First-principles data

We ran r2SCAN+rVV10 on one HCl molecule in low-k organosilicate glass (SiCOH) with a 1:3 CH3:Si ratio (Si30C10O55H30 supercell) (single-cell bottleneck, center-to-nearest-atom distance 1.02 Å in the pristine glass, closest approach 1.89 Å between H and O, evaluated at the transition state) (remark: the glass is a bond-switching model) and found that its ω_harm of the guest (highest mode, fixed host) is 2690 cm^-1, its 2nd largest harmonic wavenumber of the guest species with the host immobilized is 570 cm^-1, its 3rd highest harmonic frequency of the guest (host atoms fixed) is 380 cm^-1, its rigid-host harmonic frequency ω of guest mode 4 (in descending order of frequency) is 160 cm^-1 and its rigid-host harmonic frequency ω of guest mode 5 (in descending order of frequency) is 130 cm^-1.
When Pbca HfO2 with 3.12% Si cation-site substitution and 1.56% uncompensated O-site vacancies (relaxed lattice parameters and positions (zero stress), one Hf31SiO63 SQS, no configurational averaging) is calculated with r2SCAN+rVV10, the Si effective coordination number is 2.9, the mean bond length around Si is 1.777 Å, the Hf effective coordination number is 6.8, the mean bond length around Hf is 2.130 Å, the O effective coordination number is 3.4 and the mean bond length around O is 2.118 Å.
When B on C's site next to interstitial F in 4H-SiC (space group P63mc) (4H polytype, charge 0, on the C site with 4 Si at 1.89 Å, atom: Si with 1 F at 1.63 Å and 3 C at 1.83 to 1.85 Å, 1.6 Å from the defect) is calculated with r2SCAN ΔSCF (remark: such values missed their lab check; the frozen core may make Si's shifts 10 to 20% too large), the Si 2p core-level shift relative to the same site in the perfect crystal is 1.02 eV, the Si 2p binding energy minus its site-averaged value in the defect-free lattice is 1.01 eV, the initial-state term of ΔEB(Si 2p) (defective minus perfect crystal, same site) is 0.89 eV and the final-state term of the Si 2p CLS (referenced to the equivalent site in the defect-free bulk) is 0.13 eV.
We ran CCSD(T)//ωB97X-D3(BJ) on the gas-phase dissociation GeS2 → GeS + S (remark: not checked against measurements) and found that its energy required to break the bond at T = 0 K is 2.62 eV.
When ZrO2 (polar orthorhombic Pca2₁) doped with Mn on 9.38% of the cation sublattice and charge-balanced by vacancies on 4.69% of O sites (no applied stress, one quasirandom Zr29Mn3O61 supercell, single-domain homogeneous reversal, Pbcm-mediated, O crossing from one side of the cation planes to the other) is calculated with HSE06 on r2SCAN+rVV10 geometries (remark: not checked against measurements; a more distorted form of the stress-free polar phase is lower), the polarization reversal barrier is 169.1 meV per formula unit.
We ran PBEsol ΔSCF on r2SCAN+rVV10 geometries on a C atom (bonded to 3 H and C; C-C 1.47 Å) of intact adsorbed acetylacetone (enol) on bare α-Al2O3(0001) (coverage 0.73 per nm²) (remark: not checked against measurements; at best metastable, as a reacted form is lower) and found that its C 1s core-level shift with respect to C bound to 3 H and one C in gas-phase acetylacetone, 1.49 Å from its non-hydrogen neighbour is -0.18 eV.
When an O atom (bonded to Mo; accepting an H bond from O) of intact adsorbed MoO2Cl2 on a-HfO2 with OH coverage of 6.7 nm⁻² (adsorbed at an areal density of 0.84/nm²) is calculated with PBEsol ΔSCF on r2SCAN+rVV10 geometries (remark: its lab check passed, but had no case like this; one small patch, and a learned potential made the glass; less sure, as electrons probably drifted into a level that the hole pulls down), the oxygen 1s ionisation energy referred to the adsorbate-free surface's vacuum level after calibration against a single measured line is 535.65 eV and the O 1s chemical shift referenced to the substrate's own O 1s line is 1.14 eV.
When a cyclo[CH(SiCl2)CHCHCHCH] adsorbate on Ni-terminated Ni2Si(100) in the δ phase (setting with b < a < c) is calculated with RPBE//rev-vdW-DF2 (remark: the same calculation in rev-vdW-DF2 missed its lab check), the ΔE_form (ref. HCl(g), SiH4(g), CH4(g), H2(g)) is 3.93 eV.
We ran transition-state theory on RPBE with r2SCAN+rVV10's prefactor on a single Co adatom on one layer of pseudomorphic Ir on Ru(0001) (remark: not checked against measurements; the added element's arrangement is assumed) and found that its surface-diffusion hop rate per path, lowest-barrier direction, 25 °C is 3.5e+08 s⁻¹, its surface-diffusion hop rate per path, lowest-barrier direction, 100 °C is 2e+09 s⁻¹, its surface-diffusion hop rate per path, lowest-barrier direction, 250 °C is 1.5e+10 s⁻¹ and its surface-diffusion hop rate per path, lowest-barrier direction, 400 °C is 4.6e+10 s⁻¹.
When a Si vacancy complexed with interstitial Cl in elemental silicon-I (most favourable atomic arrangement for each defect charge) is calculated with DD-r2SCAN (remark: the spin is unsure), the (2+/+) CTL above the VBM is 0.08 eV, the rate of change with pressure of ET − EV for the (+2/+1) level is -2 meV/GPa and the pressure derivative of the (+2/+1) level depth below the conduction-band minimum is -15 meV/GPa.
When the gas-phase reaction Mg(acac)2(OH2) → Mg(acac)2 + H2O (acac: acetylacetonato) is calculated with ωB97M(2)//PBE0-D3(BJ) (remark: not checked against measurements), the bond-breaking enthalpy at 298 K is 41.1 kJ/mol.
When an Al dopant on a Zn site complexed with a Li dopant on a Zn site in indium gallium zinc oxide (space group P2/m) (ordered cations, ground-state configuration in each charge state) is calculated with DD-r2SCAN (remark: the supercell may bias an open shell's anisotropy; not checked against measurements), the minimum eigenvalue of the elastic dipole tensor P(q = +1), electron chemical potential at the VBM (positive for a defect that expands the host) is -9.6 eV, the P2 (principal elastic dipole components ordered P1 ≤ P2 ≤ P3, positive = expansive), q = +1, EF = E_VBM is -7.3 eV and the maximum principal elastic dipole, charge +1, EF − E_VBM = 0 (positive for expansion) is 0.2 eV.